Ni-Ir-Sn compound Ni2IrSn [P4/mmm] by DFT (r2SCAN) -> D(EF) with spin-orbit interaction 0.60 per eV per atom
W-Rh-Pt compound W2Rh3Pt3 [Pm] by DFT (r2SCAN) -> D(EF) with spin-orbit interaction 0.94 per eV per atom, SOC-corrected cohesive energy 6.05 eV atom⁻¹
Ti-Rh-Sn compound Ti3Rh12Sn [P4/mmm] by DFT (r2SCAN) -> D(EF) with spin-orbit interaction 0.85 per eV per atom
lanthanum nickel platinum antimonide (La2NiPt3Sb4) [P-4m2] by DFT (r2SCAN) -> D(EF) with spin-orbit interaction 0.33 per eV per atom
Ca2Pt3ZnSn4 [P-4m2] by DFT (r2SCAN) -> D(EF) with spin-orbit interaction 0.43 per eV per atom
SrHfPt [P4/nmm] by DFT (r2SCAN) -> D(EF) with spin-orbit interaction 0.84 per eV per atom
Ga2AuMg3YGd2 [Amm2] by DFT (r2SCAN) -> D(EF) with spin-orbit interaction 0.39 per eV per atom
Sr3Ga2Sn4 [C2/m] by DFT (r2SCAN) -> D(EF) with spin-orbit interaction 0.12 per eV per atom